Computed values

Na5GaGe2 (space group P21/m) | HSE06 hybrid DFT | theoretical Eg (direct): 1.013 eV